DFT results

According to DFT (r2SCAN), a neutral Mg monovacancy in rhombohedral Y$_2$MgSiO$_6$ [R$\bar{3}$] (periodic cell with 40 atoms) has a mean outward shift of the defect site's first shell of neighbours of 0.071 Å and a largest shift of a host atom of 0.569 Å. At the DFT (r2SCAN) level, a neutral Ni vacancy in ZrNiInSe3 [Cmcm] (36-atom cell) shows a mean outward shift of the defect site's first shell of neighbours of 0.037 Å and a largest shift of a host atom of 0.178 Å. At the DFT (r2SCAN) level, a neutral Ir monovacancy in orthorhombic Ni$_2$IrHf$_5$ [Fmmm] (periodic cell with 32 atoms) shows a mean outward shift of the defect site's first shell of neighbours of -0.027 Å and a largest shift of a host atom of 0.100 Å. At the DFT (r2SCAN) level, a neutral Hf monovacancy (site 2 of 4) in rhombohedral Zr$_3$Hf$_4$C$_7$ [R3m] (periodic cell with 42 atoms) shows a mean outward shift of the defect site's first shell of neighbours of 0.134 Å and a largest shift of a host atom of 0.141 Å. According to DFT (r2SCAN), a neutral Se monovacancy in tetragonal LaCaSe$_2$ [I4$_1$/amd] (periodic cell with 32 atoms) has a mean outward shift of the defect site's first shell of neighbours of -0.009 Å and a largest shift of a host atom of 0.040 Å. At the DFT (r2SCAN) level, a neutral Pt monovacancy (next to 6 Fe and 6 Pt) in tetragonal Pt$_5$Fe$_4$ [I4/mmm] (periodic cell with 27 atoms) shows a mean outward shift of the defect site's first shell of neighbours of -0.071 Å and a largest shift of a host atom of 0.175 Å. According to DFT (r2SCAN), a neutral Rh monovacancy (site 2 of 5) in tetragonal Rh$_{14}$FeCr [P4/mmm] (periodic cell with 32 atoms) has a mean outward shift of the defect site's first shell of neighbours of -0.021 Å and a largest shift of a host atom of 0.023 Å. According to hybrid DFT (HSE06), a neutral Zn antisite on the Cd site (site 2 of 4) in monoclinic ZnHgCd$_4$Te$_6$ [Cm] (periodic cell with 36 atoms) has a mean outward shift of the defect site's first shell of neighbours of -0.135 Å and a largest shift of a host atom of 0.139 Å. According to hybrid DFT (HSE06), a neutral Pb-on-Ca antisite (site 1 of 2) in Ca2ZrPbO6 [R3] (40-atom cell) has a mean outward shift of the defect site's first shell of neighbours of 0.088 Å and a largest shift of a host atom of 0.170 Å. According to DFT (r2SCAN), a neutral N-on-C antisite (site 1 of 2) in HfTi7C2N2 [Pmm2] (36-atom cell) has a mean outward shift of the defect site's first shell of neighbours of -0.022 Å and a largest shift of a host atom of 0.033 Å. At the DFT (r2SCAN) level, a neutral Zr monovacancy in orthorhombic Ga$_3$Zr$_2$Mg$_3$ [Pmmm] (periodic cell with 32 atoms) shows a mean outward shift of the defect site's first shell of neighbours of -0.057 Å and a largest shift of a host atom of 0.332 Å. At the DFT (PBEsol) level, a neutral In antisite on the Sb site (site 2 of 2) in triclinic In$_4$AsSb$_3$ [P$\bar{1}$] (periodic cell with 32 atoms) shows a mean outward shift of the defect site's first shell of neighbours of 0.127 Å and a largest shift of a host atom of 0.200 Å. At the DFT (r2SCAN) level, a neutral In antisite on the Ag site (site 2 of 2) in orthorhombic InAg$_2$Sr$_5$ [Fmmm] (periodic cell with 32 atoms) (remark: doubtful: a label or description may not fit the structure that was computed) shows a mean outward shift of the defect site's first shell of neighbours of 0.029 Å and a largest shift of a host atom of 0.060 Å. At the DFT (PBEsol) level, a neutral Ir monovacancy (next to 11 Ir and 1 Mn) in tetragonal Ir$_8$Mn [I4/mmm] (periodic cell with 27 atoms) shows a mean outward shift of the defect site's first shell of neighbours of -0.019 Å and a largest shift of a host atom of 0.082 Å. According to DFT (r2SCAN), a neutral Pt-on-Ni antisite (next to 4 Fe, 2 Ni, 2 Pd and 4 Pt) in Fe3Pt4PdNi4 [Pm] (24-atom cell) has a mean outward shift of the defect site's first shell of neighbours of 0.041 Å and a largest shift of a host atom of 0.106 Å. At the DFT (r2SCAN) level, a neutral Sc antisite on the Y site (site 2 of 4) in monoclinic ScY$_4$Se$_7$ [Cm] (periodic cell with 36 atoms) shows a mean outward shift of the defect site's first shell of neighbours of -0.077 Å and a largest shift of a host atom of 0.108 Å. According to DFT (r2SCAN), a neutral P monovacancy in monoclinic Ga$_2$InPAs$_2$ [Cm] (periodic cell with 36 atoms) has a mean outward shift of the defect site's first shell of neighbours of -0.160 Å and a largest shift of a host atom of 0.888 Å. At the DFT (r2SCAN) level, a neutral Pt monovacancy (site 1 of 2) in trigonal Al$_9$Cu$_2$Ni$_2$Pt$_2$ [P3m1] (periodic cell with 45 atoms) shows a mean outward shift of the defect site's first shell of neighbours of -0.066 Å and a largest shift of a host atom of 0.167 Å. At the DFT (r2SCAN) level, a neutral In antisite on the Mg site in tetragonal SnIn$_4$Mg$_4$ [I4/mmm] (periodic cell with 27 atoms) shows a mean outward shift of the defect site's first shell of neighbours of 0.018 Å and a largest shift of a host atom of 0.140 Å. At the DFT (r2SCAN) level, a neutral N vacancy (4-fold site) in Zr5N5O2 [C2/m] (36-atom cell) shows a mean outward shift of the defect site's first shell of neighbours of 0.085 Å and a largest shift of a host atom of 0.090 Å. According to DFT (r2SCAN), a neutral Mn vacancy (next to 2 Al, 6 Ga and 4 Mn) in Mn3Ga2Al [Cmmm] (36-atom cell) has a mean outward shift of the defect site's first shell of neighbours of -0.017 Å and a largest shift of a host atom of 0.080 Å. At the DFT (r2SCAN) level, a neutral Al monovacancy (next to 8 Al and 4 Ta) in tetragonal Al$_6$CuTa [P4/mmm] (periodic cell with 32 atoms) shows a mean outward shift of the defect site's first shell of neighbours of -0.027 Å and a largest shift of a host atom of 0.059 Å. At the DFT (r2SCAN) level, a neutral Ga monovacancy (site 7 of 7) in rhombohedral Ga$_7$PAs$_6$ [R3m] (periodic cell with 42 atoms) shows a mean outward shift of the defect site's first shell of neighbours of -0.224 Å and a largest shift of a host atom of 0.228 Å. At the DFT (r2SCAN) level, a neutral In antisite on the Sb site in orthorhombic Al$_3$InAs$_3$Sb [Amm2] (periodic cell with 32 atoms) shows a mean outward shift of the defect site's first shell of neighbours of 0.029 Å and a largest shift of a host atom of 0.214 Å. At the DFT (r2SCAN) level, a neutral C monovacancy (next to 1 V and 5 Zr) in monoclinic V$_2$Zr$_3$C$_5$ [C2/m] (periodic cell with 30 atoms) shows a mean outward shift of the defect site's first shell of neighbours of 0.089 Å and a largest shift of a host atom of 0.249 Å. According to DFT (r2SCAN), a neutral Pt vacancy (next to 3 Ca and 6 Ge) in CaPtGe [P31m] (27-atom cell) has a mean outward shift of the defect site's first shell of neighbours of 0.002 Å and a largest shift of a host atom of 0.442 Å. At the DFT (r2SCAN) level, a neutral Ga antisite on the Pd site (site 2 of 3) in tetragonal Ga$_3$CuPd$_4$La$_2$ [P$\bar{4}$m2] (periodic cell with 30 atoms) shows a mean outward shift of the defect site's first shell of neighbours of 0.046 Å and a largest shift of a host atom of 0.182 Å. At the DFT (r2SCAN) level, a neutral Al antisite on the In site in trigonal AlInN$_2$ [P3m1] (periodic cell with 36 atoms) shows a mean outward shift of the defect site's first shell of neighbours of -0.202 Å and a largest shift of a host atom of 0.222 Å. At the DFT (r2SCAN) level, a neutral Ag vacancy (site 1 of 2) in Ag3GaAl2 [Pmmn] (24-atom cell) shows a mean outward shift of the defect site's first shell of neighbours of -0.057 Å and a largest shift of a host atom of 0.118 Å. At the hybrid DFT (HSE06) level, a neutral S monovacancy (site 1 of 3) in monoclinic SnLi$_2$GeS$_4$ [Cm] (periodic cell with 32 atoms) shows a mean outward shift of the defect site's first shell of neighbours of 0.386 Å and a largest shift of a host atom of 1.320 Å. At the DFT (r2SCAN) level, a neutral Rh antisite on the Ga site (next to 4 Ga, 8 Rh and 2 Sc) in orthorhombic Ga$_3$Rh$_4$Sc [Pmmm] (periodic cell with 32 atoms) shows a mean outward shift of the defect site's first shell of neighbours of 0.003 Å and a largest shift of a host atom of 0.144 Å. At the DFT (PBEsol) level, a neutral Hf-on-Ti antisite in HfTiFe2Ir2Ga2 [P-4m2] (32-atom cell) shows a mean outward shift of the defect site's first shell of neighbours of 0.051 Å and a largest shift of a host atom of 0.052 Å.